Computed values

SrMgPt2Sn (I-4m2) by DFT-r2SCAN → ΔHf -0.88 eV atom⁻¹